Simulation summary

compound  symmetry  system  method  remark  result
aluminum diboride  P6/mmm, no. 191  -  DFT-r2SCAN  -  electrical resistivity due to phonon scattering at 300 K in the direction of highest conductivity (r²SCAN plus any spin-orbit coupling correction) 3.53 μΩ·cm
Cs2K  I4/mmm, no. 139  spin polarisation off  r2SCAN+rVV10  -  mass per unit volume 1.66 g/cc; cohesive energy 0.82 eV/atom; density of states at the Fermi level 1.026 per eV per atom
LaPd3Se4  Pm-3n  (211) surface  DFT-r2SCAN  -  work function φ 4.9 eV
La2Bi4O9  C2, no. 5  -  r2SCANh  -  net magnetic moment μ 0.0 μB per atom
Hf6C  P-3m1, no. 164  (01-16) slab  DFT-r2SCAN  -  γ_surf 2.1 J m⁻²
ThPd4  P4/m  -  DFT-r2SCAN  -  E_form -0.8 eV/atom
Sr3Cu4Ge4  Immm, no. 71  (114) slab  DFT-r2SCAN  -  γ_surf 0.8 J m⁻²
Zn2AsI  I-42d, no. 122  -  strained cells' levels (r2SCAN, without spin-orbit coupling)  -  hole deformation potential Ξh 2.2 eV
Ti3Co4Cu  R-3m, no. 166  -  DFT-r2SCAN  -  compression modulus 167 GPa
Ag2ZnSiTe3S  Cm, no. 8  -  DFT-HSE06  -  calculated energy gap 1.0 eV
Bi6MoO12  P2_1, no. 4  -  r2SCANh  -  cell volume per atom 16 Å^3/atom
ScGaN2  Pmc21  (130) surface  DFT-r2SCAN  -  γ_surf 1.6 J m⁻²
Zr4FeCo  I422  -  DFT-r2SCAN  -  modulus of elasticity in shear 31 GPa; E 86 GPa
BaNiO2  Cmcm, no. 63  wavelength: 430, thickness: 400, diameter: 20, bias: 0.8, gap: HSE06, bands: semilocal, shift: -0.16  HSE06, with r2SCAN's spin-orbit correction and a shift set by hand  with an input set by hand  calculated bandgap of the photodiode absorber 2.52 eV
Hf2GaC  P6_3/mmc, no. 194  (10-10) slab  r2SCAN+rVV10  -  γ_surf 2.2 J m⁻²
Ag2MgSiTe4  I-4, no. 82  -  DFT-HSE06  -  calculated smallest direct gap 1.78 eV; calculated electronic band gap Eg with SOC included 1.56 eV
Sc5Mg4  I4/mmm, no. 139  -  DFT-r2SCAN  the magnetic order is undecided  maximum on-site magnetic moment 0.61 μ_B; μ_0M_s 0.00 T; absolute spin polarisation at the Fermi level 0.00 %; energy of the lowest non-ferromagnetic order relative to the ferromagnetic state -1 meV per magnetic atom
GaGeBr  Cmcm  -  HSEsol  -  cell volume per atom 27 Å^3/atom
Sr4Cu2O7  P21/c  -  DD-RSH-CAM with spin-orbit coupling  -  calculated energy gap 3.3 eV
As2SO6  P2_12_12, no. 18  -  evGW0  -  calculated energy gap 7.3 eV
ScZrBi  I4/mmm, no. 139  (001) slab  DFT-r2SCAN  -  γ_surf 0.7 J m⁻²
Cu2GaAlSe2S2  C2, no. 5  -  B3LYP  without LO-TO splitting  maximum zone-center phonon frequency (no LO-TO splitting) 401 cm^-1
fcc nickel  -  -  DFT-r2SCAN  -  spectral width of the hyperbolic region 0.00 eV; chroma C* 3; lightness L* 87; a* -2; CIELAB b* -2; lowest of the three principal plasma energies 7.80 eV
Al2GeTe  I-42d, no. 122  -  AMSET without the carriers' screening of phonons (r2SCAN's bands fitted to HSE06's, with spin-orbit coupling)  -  electron mobility at 900 K (AMSET) 49 cm² V⁻¹ s⁻¹; peak n-type thermoelectric power factor S²σ at 900 K from AMSET 49.1 μW/(cm K²); S (AMSET, ne = 10¹⁹ cm⁻³, T = 900 K) -440 uV/K; maximum n-type thermoelectric figure of merit at 900 K for an assumed κL 1.57; electron mobility μe at 900 K along the second-highest-mobility axis (AMSET) 55 cm² V⁻¹ s⁻¹; 1/τ_POP (electrons, pure crystal, 900 K) 69.5 per ps
LiCuIn2Te4  I-4, no. 82  -  r2SCAN+rVV10  -  E_form -0.5 eV/atom
TmAu2  I4/mmm  -  DFT-r2SCAN  4f moments left out  net magnetic moment μ 0.0 μB per atom
NaCd2  P6/mmm, no. 191  -  DFT-PBEsol  -  cell volume per atom 23 Å^3/atom
2H-aluminum nitride  -  -  a calculation of effective masses (r2SCAN on HSE06's structure, without spin-orbit coupling)  -  depth of the highest opposite-spin valence state below the valence band maximum 0.00 eV
Y2Sc2Ge2O  I4/mmm, no. 139  -  DFT-HSE06  -  calculated energy gap 0.0 eV
Rb2Te2  P-62m, no. 189  (11-20) slab  r2SCAN+D3  -  γ_surf 0.2 J m⁻²
ordered In0.75Al0.25N  Cm, no. 8  (10-1) slab  DFT-r2SCAN  -  γ_surf 1.6 J m⁻²
Ag2CuSbSe4  I-42m, no. 121  -  DFT-r2SCAN  -  cell volume per atom 26 Å^3/atom